DFT results

tetragonal Sn₄RuMg in I4/mcm, substitutional cadmium on the magnesium site, 1 of 4 replaced / rVV10 (remark: doubtful: it includes the strain energy of another functional's geometry) / ΔE_sub 0.7 eV
orthorhombic TiGeSi in F222, substitutional tin on the silicon site, 1 of 12 replaced / DFT (r2SCAN) / ΔE_sub 0.9 eV
monoclinic Sb₂SeSTe in P2/m, substitutional aluminum on the antimony site (next to 2 S, 1 Se and 3 Te), 1 of 16 replaced / vdW-DF-cx (remark: doubtful: it includes the strain energy of another functional's geometry) / ΔE_sub -1.2 eV
hexagonal MoN₂ in P6₃/mmc, substitutional vanadium on the molybdenum site, 1 of 8 replaced / DFT (PBE) (remark: doubtful: it includes the strain energy of another functional's geometry) / ΔE_sub -0.3 eV
rhombohedral Ga₂CS in R3m, substitutional arsenic on the sulfur site, 1 of 7 replaced / PBEsol+D3 (remark: doubtful: it includes the strain energy of another functional's geometry) / ΔE_sub 1.9 eV
rhombohedral Cd₄RbAs₃ in R3̄m, substitutional silicon on the arsenic site (8-fold site), 1 of 12 replaced / DFT (PBEsol) / ΔE_sub 0.9 eV
rhombohedral InSc₂Y₂N₅ in R3m, substitutional lead on the indium site, 1 of 4 replaced / DFT (r2SCAN) (remark: doubtful) / ΔE_sub 2.5 eV
tetragonal CuCaF₄ in I4/mcm, substitutional sulfur on the fluorine site, 1 of 16 replaced / DFT (PBE) / ΔE_sub 4.7 eV
PtPdSi in C2/m, Zn substituting for Pd, 1 in 8 / DFT (PBE) (remark: doubtful: it includes the strain energy of another functional's geometry) / ΔE_sub 1.4 eV
rhombohedral AgOs₂LiO₆ in R32, substitutional carbon on the oxygen site (next to 1 Li and 2 Os), 1 of 24 replaced / DFT (PBEsol) / ΔE_sub 3.5 eV
layered α-AlLiO₂, substitutional nitrogen on the oxygen site, biaxial ε_∥ = -0.75% in (0001) ({111} in cubic indices), 1/14 substitution / DFT (PBEsol) / ΔE_sub 5.9 eV
trigonal Pb₃S₂Se in P3̄m1, substitutional tellurium on the selenium site, 1 of 4 replaced / DFT (PBE) (remark: doubtful: it includes the strain energy of another functional's geometry) / ΔE_sub 0.6 eV
monoclinic KH₂PO₃Te in Cm, substitutional arsenic on the phosphorus site, 1 of 4 replaced / DFT (r2SCAN) (remark: doubtful) / ΔE_sub 2.6 eV
RbKTiCl6 in F-43m, V substituting for Ti, 1 in 4 / DFT (PBEsol) / ΔE_sub 2.4 eV
epsilon-CoSi, substitutional arsenic on the silicon site, 1 of 16 replaced / DFT (PBEsol) (remark: doubtful) / ΔE_sub 1.5 eV
trigonal Al₃Pt₂ in P3̄m1, substitutional silicon on the aluminum site (6-fold site), 1 of 18 replaced / SevenNet-0 (machine-learned potential) / ΔE_sub 0.9 eV
rhombohedral In₂CS in R3m, substitutional gallium on the indium site (4-fold site), 1 of 26 replaced / PBE+D3(BJ) (remark: doubtful: it includes the strain energy of another functional's geometry) / ΔE_sub -0.5 eV
rhombohedral GaZnPS in R3m, substitutional nitrogen on the sulfur site, 1 of 7 replaced / DFT (PBEsol) / ΔE_sub 2.3 eV
tetragonal Al₂Ni₃Mn in P4/mmm, substitutional palladium on the nickel site (next to 8 Al), 1 of 12 replaced / SevenNet-0 (machine-learned potential) / ΔE_sub -0.4 eV
trigonal ordered MoSSe₀.₅Te₀.₅ in P3m1, substitutional aluminum on the molybdenum site (site 4 of 4), 1 of 12 replaced / vdW-DF (remark: doubtful: it includes the strain energy of another functional's geometry) / ΔE_sub 1.8 eV
Mo2SeTe3 in P3m1, As substituting for Te (site 1 of 3), 1 in 12 / rev-vdW-DF2 / ΔE_sub 0.6 eV
monoclinic VNbO₅ in Cc, substitutional nitrogen on the oxygen site (site 5 of 5), 1 of 20 replaced / DFT (r2SCAN) (remark: doubtful: it includes the strain energy of another functional's geometry) / ΔE_sub 4.9 eV
Bi₂Sb₄Se₆Te₃, substitutional phosphorus on the selenium site (next to 3 Sb) in a sheet, 1 of 12 replaced / DFT (LDA) (remark: doubtful: it includes the strain energy of another functional's geometry) / ΔE_sub 1.5 eV
tetragonal Cr₂MnO₄ in I4₁md, substitutional sulfur on the oxygen site (site 1 of 2), 1 of 16 replaced / revPBE (remark: doubtful: it includes the strain energy of another functional's geometry) / ΔE_sub 2.9 eV
trigonal ordered Zr₀.₅Hf₀.₅S₁.₅Se₀.₅ in P3m1, substitutional arsenic on the selenium site, 1 of 4 replaced / PET-MAD-S 1.6+D3(BJ) (machine-learned potential) / ΔE_sub 2.2 eV
trigonal Zn₄Hg₂Se₃Te₃ in P3m1, substitutional antimony on the tellurium site (site 2 of 3), 1 of 9 replaced / PET-MAD-S 1.6 (machine-learned potential) / ΔE_sub 1.2 eV
trigonal La₂O₂Se in P3̄m1, substitutional sulfur on the selenium site, 1 of 6 replaced / DFT (PBE) / ΔE_sub -0.3 eV
hexagonal WTa₃N₄ in P6̄m2, substitutional bismuth on the tungsten site, 1 of 4 replaced / SCAN (remark: doubtful: it includes the strain energy of another functional's geometry) / ΔE_sub 4.5 eV
tetragonal Al₄W in I4/m, substitutional vanadium on the tungsten site, 1 of 5 replaced / MACE-MPA-0 (machine-learned potential) / ΔE_sub 0.0 eV
monoclinic Si₃CGe₂ in Cm, substitutional nitrogen on the carbon site (site 2 of 2), 1 of 6 replaced / PET-MAD-S 1.6 (machine-learned potential) / ΔE_sub -1.2 eV
orthorhombic WHf₃Si₈ in Amm2, substitutional tantalum on the hafnium site (site 2 of 2), 1 of 12 replaced / PW91 (remark: doubtful: it includes the strain energy of another functional's geometry) / ΔE_sub 0.8 eV
trigonal NiCo₂V₃Si₃ in P3m1, substitutional manganese on the nickel site, 1 of 4 replaced / MACE-MPA-0 (machine-learned potential) / ΔE_sub 0.0 eV